Computed values

At the PBEsol level, orthorhombic Nb3 W3 Zr2 in Immm, no. 71 shows a density of states N(E) averaged over approximately EF ± 0.2 eV of 1.071 states/eV per atom, a polycrystalline shear modulus in the Voigt-Reuss-Hill approximation of 49.04 GPa, an E_VRH of 134.9 GPa, a Poisson's ratio (Voigt–Reuss–Hill average) of 0.376, a longitudinal wave velocity of the polycrystalline aggregate of 4.544 km s⁻¹ and a polycrystalline shear wave velocity of 2.026 km s⁻¹.

At the HSE06 level, monoclinic lanthanum gadolinium oxide (LaGdO3) in P2/c, no. 13 (remark: doubtful) shows a directional harmonic mean hole mass ⟨1/mh*⟩⁻¹ of 1.179 m0.